DFT results

* Ag7Mg3Zn2 (I4/mmm): r²SCAN interband contribution to ε_2 at 0.5 eV 70, interband contribution to ε_2 at 0.75 eV 19, interband contribution to ε_2 at 1 eV 8.1, interband contribution to ε_2 at 1.25 eV 4.1, interband contribution to ε_2 at 1.5 eV 2.4, interband contribution to ε_2 at 2 eV 6.2
* B6V2Y (P6/mmm): r²SCAN interband contribution to ε_2 at 3 eV 13, interband contribution to ε_2 at 5 eV 8.5
* Al2CaCu4Sr (P-6m2): r²SCAN interband contribution to ε_2 at 0.5 eV 29, interband contribution to ε_2 at 0.75 eV 12, interband contribution to ε_2 at 1 eV 10, interband contribution to ε_2 at 1.25 eV 16, interband contribution to ε_2 at 1.5 eV 9.5, interband contribution to ε_2 at 2 eV 7.8
* Ir2La3Pd2Si4 (Immm): r²SCAN interband contribution to ε_2 at 0.5 eV 44, interband contribution to ε_2 at 0.75 eV 39, interband contribution to ε_2 at 1 eV 29, interband contribution to ε_2 at 1.25 eV 17, interband contribution to ε_2 at 1.5 eV 16, interband contribution to ε_2 at 2 eV 13
* Li2RhSi2 (R-3m): r²SCAN interband contribution to ε_2 at 3 eV 12, interband contribution to ε_2 at 5 eV 9.3
* AgBaIn2Zn (Imm2): r²SCAN interband contribution to ε_2 at 0.5 eV 48, interband contribution to ε_2 at 0.75 eV 30, interband contribution to ε_2 at 1 eV 26, interband contribution to ε_2 at 1.25 eV 28, interband contribution to ε_2 at 1.5 eV 20, interband contribution to ε_2 at 2 eV 23
* B3Hf2 (Cmcm): r²SCAN interband contribution to ε_2 at 0.5 eV 20, interband contribution to ε_2 at 0.75 eV 24, interband contribution to ε_2 at 1 eV 26, interband contribution to ε_2 at 1.25 eV 24, interband contribution to ε_2 at 1.5 eV 18, interband contribution to ε_2 at 2 eV 16
* In2Si4Sr3 (C2/m): r²SCAN interband contribution to ε_2 at 3 eV 22, interband contribution to ε_2 at 5 eV 6.4
* Ga3Mg2Pt2 (C2/m): r²SCAN interband contribution to ε_2 at 0.5 eV 42, interband contribution to ε_2 at 0.75 eV 29, interband contribution to ε_2 at 1 eV 28, interband contribution to ε_2 at 1.25 eV 22, interband contribution to ε_2 at 1.5 eV 20, interband contribution to ε_2 at 2 eV 18
* Ba2Mg4Sn3Ge (P-4m2): r²SCAN interband contribution to ε_2 at 0.5 eV 20, interband contribution to ε_2 at 0.75 eV 9.8, interband contribution to ε_2 at 1 eV 6.4, interband contribution to ε_2 at 1.25 eV 5.7, interband contribution to ε_2 at 1.5 eV 8.9, interband contribution to ε_2 at 2 eV 12
* SbTl (C2/m): r2SCAN+rVV10 interband contribution to ε_2 at 0.5 eV 5.3, interband contribution to ε_2 at 0.75 eV 12, interband contribution to ε_2 at 1 eV 16, interband contribution to ε_2 at 1.25 eV 21, interband contribution to ε_2 at 1.5 eV 23, interband contribution to ε_2 at 2 eV 31
* Sr2Pt4CuSb3 (P-4m2): r²SCAN interband contribution to ε_2 at 0.5 eV 41, interband contribution to ε_2 at 0.75 eV 24, interband contribution to ε_2 at 1 eV 16, interband contribution to ε_2 at 1.25 eV 16, interband contribution to ε_2 at 1.5 eV 16, interband contribution to ε_2 at 2 eV 12
* GeMoNb (Pnma): r²SCAN interband contribution to ε_2 at 0.5 eV 92, interband contribution to ε_2 at 0.75 eV 61, interband contribution to ε_2 at 1 eV 38, interband contribution to ε_2 at 1.25 eV 29, interband contribution to ε_2 at 1.5 eV 26, interband contribution to ε_2 at 2 eV 23
* HfRu4Ti3 (Pmmm): r²SCAN interband contribution to ε_2 at 3 eV 26, interband contribution to ε_2 at 5 eV 15
* La8PdAu2 (C2/m): r²SCAN interband contribution to ε_2 at 0.5 eV 96, interband contribution to ε_2 at 0.75 eV 63, interband contribution to ε_2 at 1 eV 47, interband contribution to ε_2 at 1.25 eV 39, interband contribution to ε_2 at 1.5 eV 33, interband contribution to ε_2 at 2 eV 21
* TiRhAuZn (P4mm): r²SCAN interband contribution to ε_2 at 3 eV 18, interband contribution to ε_2 at 5 eV 9.1
* AuCa2Rh4Sb3 (P-4m2): r²SCAN interband contribution to ε_2 at 3 eV 9.2, interband contribution to ε_2 at 5 eV 6.2
* In6NiY (P4/mmm): r²SCAN interband contribution to ε_2 at 0.5 eV 72, interband contribution to ε_2 at 0.75 eV 57, interband contribution to ε_2 at 1 eV 47, interband contribution to ε_2 at 1.25 eV 33, interband contribution to ε_2 at 1.5 eV 31, interband contribution to ε_2 at 2 eV 34
* Ag2AlLi2 (C2/m): r²SCAN interband contribution to ε_2 at 0.5 eV 28, interband contribution to ε_2 at 0.75 eV 14, interband contribution to ε_2 at 1 eV 8.5, interband contribution to ε_2 at 1.25 eV 6.8, interband contribution to ε_2 at 1.5 eV 6.6, interband contribution to ε_2 at 2 eV 6.0
* AuGe5Se4 (I4/mmm): r²SCAN interband contribution to ε_2 at 0.5 eV 23, interband contribution to ε_2 at 0.75 eV 35, interband contribution to ε_2 at 1 eV 41, interband contribution to ε_2 at 1.25 eV 54, interband contribution to ε_2 at 1.5 eV 50, interband contribution to ε_2 at 2 eV 48
* antiperovskite NTi3Tl: r²SCAN interband contribution to ε_2 at 3 eV 16, interband contribution to ε_2 at 5 eV 10
* Hf3NiIr2ZnAl2 (Amm2): r²SCAN interband contribution to ε_2 at 0.5 eV 93, interband contribution to ε_2 at 0.75 eV 35, interband contribution to ε_2 at 1 eV 21, interband contribution to ε_2 at 1.25 eV 23, interband contribution to ε_2 at 1.5 eV 28, interband contribution to ε_2 at 2 eV 21
* MgPdAgIn (F-43m): r²SCAN interband contribution to ε_2 at 3 eV 13, interband contribution to ε_2 at 5 eV 3.6
* Y3Mg3PdGe2 (P-62m): r²SCAN interband contribution to ε_2 at 3 eV 14, interband contribution to ε_2 at 5 eV 6.9